rhenium diffusion along the (101̄2)[12̄10] symmetric tilt grain boundary in hexagonal close-packed ruthenium by GGA-PBEsol (remark: the same calculation in r2SCAN missed its lab check) => energy of the substitutional Re above the most stable state of Re there 0.00 eV, energy of the pair of substitutional Re and a vacancy on Ru sites above the most stable state of Re there 1.70 eV
the aqueous cleavage of the Si-O bond of Si(CH3)2F-OSiH3 (a cluster model of a low-k organosilicate) by water, 3 further explicit waters, in pure water, associative path by ωB97M-V/SMD//B3LYP-D4 (remark: this method missed its lab check; no saddle was found, so a constrained structure stands in for it; in ωB97M-V/SMD it lies below a neighboring minimum, so is no barrier from that side) => Gibbs energy of the first transition state relative to the separated reactants (Si-O forms, 25 °C) 88.1 kJ/mol
hafnon (HfSiO₄), complex formed by an Al-for-Si substitution and an O vacancy (Al_Si–V_O), charge 0, spin 1/2, about Cs symmetry, nucleus: O with 1 Al at 1.72 Å and 2 Hf at 2.04 to 2.20 Å, 1.72 Å from the atom with the most spin, mean of 2 alike by HSE06 hybrid DFT => isotropic ¹⁷O hyperfine coupling a -14.5 MHz, axial ¹⁷O hyperfine coupling b (A∥ = a + 2b) -3.78 MHz, quadrupole coupling eQVzz/h of ¹⁷O 1.66 MHz, field-gradient asymmetry η 0.03, net spin on the atom (in its Voronoi cell) 0.023 electrons, net s spin on the atom (in its PAW sphere) 0.002 electrons
InGaZnO₄ (space group P2/m, monoclinic), complex formed by a Hf-for-In substitution and interstitial O (Hf_In–Oᵢ), cations ordered, In site, first shell of 6 O with mean distance 2.19 Å, m_tot = 0 μB at q = +1 and 1 μB at q = 0, metastable (not lowest-energy) state at q = +1 by HISS (remark: one charge is never the lowest (negative U)) => mass-weighted displacement ΔQ between the charge states (+1/0) 4.27 amu^½ Å, largest displacement of an atom between the charge states (+1/0) 0.32 Å
single chlorine atom adsorbed on a suspended GaTe monolayer by dielectric-dependent range-separated hybrid r²SCAN => highest stable charge 1 e, lowest stable charge -1 e
InN (space group P63mc) with 2.78% Se occupancy of the N sites (8.9×10²⁰ Se atoms per cm³), neutral dopants arranged periodically, fixed undoped r2SCAN cell, without spin-orbit interaction by HSE06 on r²SCAN geometries (remark: not checked against measurements) => dopant scattering potential for electrons (rms matrix element times cell volume, between states 0.55 Å⁻¹ apart and 1.44 eV from the band edge) 40 eV Å³
Cr monomer at a close-packed step on Cu(100) by transition-state theory on PBEsol with r²SCAN+rVV10's prefactor (remark: the same calculation in r2SCAN+rVV10 missed its lab check on barriers) => rate per path of hopping on the terrace (25 °C) 96000 s⁻¹, rate per path of hopping on the terrace (100 °C) 3.1e+06 s⁻¹, rate per path of hopping on the terrace (250 °C) 1.6e+08 s⁻¹, rate per path of hopping on the terrace (400 °C) 1.5e+09 s⁻¹
the gas-phase dissociative ionization e⁻ + PH2(SMe) → PH2 + SMe⁺ (rearranged) + 2 e⁻ by B2GP-PLYP-D3(BJ)//ωB97X-D3(BJ) (remark: not checked against measurements) => thermochemical threshold energy at 0 K 10.55 eV
fluorinated monoclinic ZrO2(-111), with 18.0 F per nm², reaction Zr(HCOO)* + F* + HCOOH(g) → Zr(HCOO)2* + HF(g) at a top Zr atom (originally bonded to 6 F; already out on the surface, 6.4 Å from its lattice site), in a rebuilt form of the surface, 1.33 nm² cell by RPBE//r²SCAN+rVV10 (remark: not checked against measurements; includes a rearrangement of the surface; the surface has many rebuilt forms, and lower ones may exist; the surface is metastable, as it has a lower form) => reaction energy of the ligand's uptake 0.23 eV
amorphous Ga-Zn mixed oxide with a molar Ga-to-Zn ratio of 5:1, O atom (bonded to 2 Ga and 1 Zn; to 3 Ga and 1 Zn without the defect; 2.91 Å from the defect) at an O vacancy (charge 0; the missing O was bonded to 2 Ga and 1 Zn; nearest metals Zn at 1.6 Å, Ga at 1.7 Å, Ga at 1.7 Å, Ga at 3.2 Å and Ga at 3.7 Å) by LAK on r²SCAN geometries (remark: such values missed their lab check; a learned potential made the glass) => quadrupole coupling C_Q of ¹⁷O 4.01 MHz
atomic Cl adsorbed on Si-terminated PtSi(011) (axes b < a < c) precovered with 6.3 Cl per nm², 1.58 nm² cell by rev-vdW-DF2 (remark: this method missed its lab check on clean surfaces; the layer rearranges into a higher form than its reference, and a lower one may exist) => adsorption energy (negative if bound) -2.46 eV, change in adsorption energy from the clean surface (positive if weaker) 1.36 eV
luzonite Ga₃AlAs₄ (space group P4̄3m, cubic), Nb-for-Ga substitution (Nb_Ga), ordered alloy by HSE06 hybrid DFT => emission width at 300 K (electron capture at charge +1) 0.20 eV
RhO adsorbed on Rh(100) by rev-vdW-DF2 (remark: this method missed its lab check) => formation energy (against Rh(s), H2O(g) and H2(g)) 1.20 eV
amorphous In-Zn mixed oxide with a molar In-to-Zn ratio of 1:2, O atom (neighbours Zn at 1.92 Å (which has 4 O), Zn at 1.93 Å (4 O), In at 2.08 Å (6 O)), quenched, defect-free, sample ID 4 by LAK ΔSCF on r²SCAN geometries (remark: not checked against measurements; a learned potential made the glass) => core-level O 1s binding-energy shift (relative to its element's mean in the defect-free film) -0.42 eV
solid Y(ptac)3(bipy), molecular solid in P1̄, primitive cell of 2 formula units, assumed to pack like the corresponding erbium compound by r²SCAN-D4//rev-vdW-DF2 (remark: the same calculation in rev-vdW-DF2 missed its lab check on differences between like compounds) => static sublimation energy (no vibrations) 192.5 kJ/mol, sublimation enthalpy at 298 K (estimated as the static energy minus 2RT) 187.6 kJ/mol, D4 dispersion part of the static sublimation energy 115.8 kJ/mol
gaseous Ti(OMe)3(SMe2), name: (dimethyl sulfide)trimethoxotitanium by ωB97M-V//ωB97X-D3(BJ) (remark: not checked against measurements) => adiabatic electron affinity (the anion is in loosely held pieces) 0.05 eV
a-MgAl₂O₄, one N2 molecule, at one cell's bottleneck, in a ring of 3 Al, 2 Mg and 5 O atoms, centred 1.63 Å from the nearest atom of the undisturbed glass, closest contact N to O 2.28 Å by r²SCAN on r²SCAN+rVV10 geometries (remark: not checked against measurements; a learned potential made the glass; bonds of the glass change; a lower path may be missing) => barrier to permeation (highest point of the easiest path through the glass, relative to the free gas) 5.09 eV
Pt_Si + H near the Si₃N₄/Si(001) interface, depth in Si = 3.9 Å, relative to interface 1 by TASK (remark: one site in one model; one charge is only metastable; not checked against measurements) => transition level above valence band of Si (-1/-2) 1.18 eV
beta-Ga2O3 (space group C2/m), Ag on Ga's site, charge -1, spin 1/2, on the Ga site with 6 O at a mean 2.00 Å, about C1 symmetry, nucleus: Ag with 6 O at 2.08 to 2.41 Å, part of the defect and with the most spin by HSE06 hybrid DFT (remark: transition-metal guests' couplings missed their lab check; the orbital term is left out, and may be large) => principal ¹⁰⁷Ag hyperfine value (smallest in size) 54.0 MHz, principal ¹⁰⁷Ag hyperfine value (middle in size) 91.8 MHz, principal ¹⁰⁷Ag hyperfine value (largest in size) 182 MHz, core-polarization part of the isotropic ¹⁰⁷Ag hyperfine coupling 22.4 MHz
oxygen vacancy near the a-La₂O₃/a-SiO₂ interface, z = 1.8 Å into a-La₂O₃ (z = 0 at interface 1), bonding neighbors: 4 La by HSE06 hybrid DFT (remark: one site in one model; a metastable level; the glass itself may hold the carrier; the defect moves or rebonds away from this site; a nearby site is lower; a lower state of another sort isn't counted; not converged with the cell's size; a lower structure may be missing; this method missed its lab check) => transition level above valence band of amorphous La2O3 (+2/+1) 4.52 eV, transition level below conduction band of amorphous La2O3 (+2/+1) 0.20 eV, transition level above valence band of amorphous SiO2 (+2/+1) 6.60 eV, transition level below conduction band of amorphous SiO2 (+2/+1) 0.87 eV
amorphous In-Ga mixed oxide with a molar In-to-Ga ratio of 1:1, O atom (bonded to 1 In and 2 Ga at 1.86 to 2.11 Å), quenched, defect-free, sample ID 6 by r2SCAN meta-GGA (remark: such values missed their lab check; a learned potential made the glass) => quadrupole coupling C_Q of ¹⁷O 2.61 MHz, field-gradient asymmetry η 0.22
Cl on Se's site in free-standing monolayer InSe by dielectric-dependent range-separated hybrid r²SCAN (remark: such values missed their lab check) => transition level above valence band (+1/-1) 2.37 eV, transition level below conduction band (+1/-1) 0.81 eV, transition level relative to the vacuum level (+1/-1) -4.58 eV
8.2 N atoms nm⁻² on initially bare CoSi₂(111) ending in a Si-Co-Si trilayer, reaction 1/2 N2(g) → N(surface), 1.10 nm² surface cell by RPBE//r²SCAN+rVV10 (remark: not checked against measurements; a rebuilt layer, which a real surface needn't reach) => mean reaction energy (from zero up to this coverage) -0.49 eV, mean reaction energy (from 3.6 per nm² up to this coverage) -1.01 eV
GaN, Co-for-Ga substitution (Co_Ga), charge +1, spin 5/2, about C3v symmetry, nucleus: Ga with 4 N at 1.94 to 1.95 Å, 4.51 Å from the atom with the most spin, mean of 3 alike by r²SCAN on HSE06 geometries => quadrupole coupling eQVzz/h of ⁶⁹Ga -2.19 MHz, net spin on the atom (in its Voronoi cell) 0.000 electrons